DFT results

| Compound | Space group | System | Method | Remark | Result | lab value |
|---|---|---|---|---|---|---|
| In3GaSe4 | R3m | - | rev-vdW-DF2 | - | theoretical Eg (direct) 0.261 eV | - |
| ScGaAlN3 | I4mm | biaxial ε∥ = +1.5%, (110) plane | HSE06 | - | theoretical Eg (direct) 2.006 eV; energy relative to the unstrained structure 5.383 meV atom⁻¹; mean in-plane stress (negative in compression) 5.769 GPa | - |
| Zn2SeTe | P3m1 | - | HSE06 | - | theoretical Eg (direct) 1.480 eV; reciprocal of the direction-averaged inverse hole effective mass 0.288 m_0 | ZnSe0.5Te0.5 (alloy, F-43m): band gap 2.12 eV |
| Cs2TlInBr4 | P2/m | - | HISS+SOC | - | theoretical Eg (direct) 3.658 eV | - |
| ScBiO4 | Cmmm | - | PBEsol | - | theoretical Eg (direct) 0.222 eV | - |
| CdCN2 (cadmium cyanamide) | R-3m | +1.5% [0001]/[11-20] shear strain | N12 | - | theoretical Eg (direct) 2.677 eV | - |
| Cs3K2AuSb2 | R-3m | biaxial ε∥ = +2.4%, (0001) plane | PBEsol | - | theoretical Eg (direct) 1.345 eV | - |
| Rb2TeCl4I2 | I4/mmm | under an applied pressure of 4.5 GPa | r²SCAN | - | theoretical Eg (direct) 2.157 eV | - |
| Rb4BiAsSb4 | Fmm2 | - | PBEsol | doubtful: it relaxed to a cell whose proportions differ from the given one's by over 8% | theoretical Eg (direct) 0.029 eV | - |
| AlBN2 | Pmc21 | biaxial ε∥ = +0.5%, (001) plane | HSE06 | - | theoretical Eg (direct) 6.010 eV | - |
| RbTaAs2 | I-42d | - | r²SCAN | - | theoretical Eg (direct) 0.703 eV | - |
| MgTl2O2 | R-3m | - | LDA | - | theoretical Eg (direct) 1.025 eV | - |